Computed values

DFT (r2SCAN) gives InSiCN [P3m1] a hole mass (harmonic mean over directions) of 0.540 m_e, a shear modulus (Hill average) of 105.2 GPa, a Young's modulus (Hill average) of 262.9 GPa, an elastic constant C11 of 322.0 GPa and an elastic constant C12 of 94.28 GPa. HISS predicts that PbHgSeTe [Cm] has a hole mass (harmonic mean over directions) of 0.257 m_e. DFT (r2SCAN) predicts that LaYCu2Se4 [P-3m1] has a hole mass (harmonic mean over directions) of 0.634 m_e. DFT-PBEsol predicts that CdAs2PbO6 [R3] (remark: doubtful) has a hole mass (harmonic mean over directions) of 3.892 m_e. MS0 gives Cs2Li4Br3Cl3 [I222] (remark: doubtful) a hole mass (harmonic mean over directions) of 3.507 m_e. DFT (r2SCAN) gives BaGe2O3 [Imma] a hole mass (harmonic mean over directions) of 0.505 m_e. DFT (r2SCAN) predicts that B12AsP [R3m] has a hole mass (harmonic mean over directions) of 0.593 m_e, a highest zone-centre vibration of the computed cell of 1042 cm⁻¹ and an energy of mixing from B6P and B6As in the R-3m structure of 4.285 meV/atom. DFT-PBEsol predicts that CsLiZn2P2 [P-3m1] has a hole mass (harmonic mean over directions) of 0.256 m_e, a shear modulus (Hill average) of 28.42 GPa, a Young's modulus (Hill average) of 71.22 GPa, an elastic constant C11 of 117.2 GPa and an elastic constant C12 of 35.34 GPa. TASK predicts that CdIn4P4S [R3m] has a hole mass (harmonic mean over directions) of 0.271 m_e. DFT-PBEsol predicts that Ta3VO10 [P1] has a hole mass (harmonic mean over directions) of 3.945 m_e, a shear modulus (Hill average) of 68.29 GPa, a Young's modulus (Hill average) of 173.5 GPa, a highest zone-centre vibration of the computed cell of 945.2 cm⁻¹, an energy of mixing from Ta2O5 and V2O5 in the C2/c structure of 17.52 meV/atom and a Poisson's ratio (Hill average) of 0.270. r2SCAN+rVV10 predicts that CaGaAlSe4 [Cmcm] (remark: doubtful) has a hole mass (harmonic mean over directions) of 1.159 m_e. DFT-PBEsol predicts that La2FeAlO6 [I4/m] (remark: not the ground state) has a hole mass (harmonic mean over directions) of 1.513 m_e and a largest spin moment on one atom of 3.872 μB. DFT-PBEsol predicts that Cd4Pb2Se3STe2 [C2] has a hole mass (harmonic mean over directions) of 0.747 m_e. DFT (r2SCAN) predicts that NaMg4SbBi2 [P4/mmm] has a hole mass (harmonic mean over directions) of 0.312 m_e. r2SCAN+SOC gives Sr2Y2LiAgSe6 [Amm2] a hole mass (harmonic mean over directions) of 0.513 m_e. DFT-PBEsol gives GeHfN2O [Cm] a hole mass (harmonic mean over directions) of 1.646 m_e, a shear modulus (Hill average) of 20.14 GPa, a Young's modulus (Hill average) of 57.17 GPa, a Poisson's ratio (Hill average) of 0.419 and a longitudinal speed of sound in a polycrystal of 5.087 km/s. rVV10 gives W4Se3S3Te2 [P1] (remark: doubtful: it relaxed to a cell whose proportions differ from the given one's by over 8%) a hole mass (harmonic mean over directions) of 0.915 m_e, a shear modulus (Hill average) of 31.28 GPa, a Young's modulus (Hill average) of 77.79 GPa, a highest zone-centre vibration of the computed cell of 371.8 cm⁻¹, an energy of mixing from W2S3Te and W2Se3Te in the Cm structure of 10.09 meV/atom and a Poisson's ratio (Hill average) of 0.244. DFT-PBEsol gives LuNbO4 [Cmc21] a hole mass (harmonic mean over directions) of 1.877 m_e, a shear modulus (Hill average) of 60.63 GPa, a Young's modulus (Hill average) of 151.8 GPa, a Poisson's ratio (Hill average) of 0.252 and a longitudinal speed of sound in a polycrystal of 5.074 km/s. DFT (r2SCAN) predicts that CaCdF4 [Pmmn] (2 + 2 superlattice) (remark: doubtful) has a hole mass (harmonic mean over directions) of 2.796 m_e. HLE16 predicts that LiNa2BiCl6 [R3] (remark: doubtful) has a hole mass (harmonic mean over directions) of 5.809 m_e. DFT-PBEsol predicts that Mg2Hg4Se3S3 [P1] has a hole mass (harmonic mean over directions) of 0.177 m_e, a shear modulus (Hill average) of 14.95 GPa, a Young's modulus (Hill average) of 41.03 GPa, a Poisson's ratio (Hill average) of 0.373 and a longitudinal speed of sound in a polycrystal of 3.419 km/s. TM predicts that Lu2TeSeH2 [P-6m2] ((1,1) superlattice) has a hole mass (harmonic mean over directions) of 0.189 m_e. DFT (r2SCAN) gives KNa2Sb [R3m] (remark: doubtful) a hole mass (harmonic mean over directions) of 0.562 m_e. r2SCAN-L gives Cd3ZnSe3Te [P3m1] a hole mass (harmonic mean over directions) of 0.266 m_e. DFT (r2SCAN) predicts that Ag2Zn2AlGaSe6 [P1] has a hole mass (harmonic mean over directions) of 0.896 m_e. r2SCAN+D3(BJ) gives BiSb3SSeTe4 [Cm] a hole mass (harmonic mean over directions) of 0.272 m_e, a highest zone-centre vibration of the computed cell of 209.8 cm⁻¹ and an energy of mixing from Sb4SSeTe4 and Bi4SSeTe4 in the Cm structure of 7.686 meV/atom. rev-vdW-DF2 predicts that KHSe [I4mm] has a hole mass (harmonic mean over directions) of 0.898 m_e. DFT-PBEsol gives MgCdZn2O4 [P3m1] a hole mass (harmonic mean over directions) of 0.494 m_e, a shear modulus (Hill average) of 31.39 GPa, a Young's modulus (Hill average) of 86.82 GPa, an elastic constant C11 of 166.9 GPa and an elastic constant C12 of 99.51 GPa. DFT (r2SCAN) predicts that MgCd2WN4 [I-42m] has a hole mass (harmonic mean over directions) of 2.409 m_e. DFT (LDA) predicts that Na2YAgI2Br4 [P1] has a hole mass (harmonic mean over directions) of 1.012 m_e. DFT (r2SCAN) gives K2NaH2F [Cm] a hole mass (harmonic mean over directions) of 4.212 m_e, a highest zone-centre vibration of the computed cell of 912.2 cm⁻¹ and an energy of mixing from K3H2F and Na3H2F in the P-3m1 structure of 36.80 meV/atom. r2SCAN+rVV10 predicts that CaCdZn3Se5 [Imm2] has a hole mass (harmonic mean over directions) of 0.764 m_e.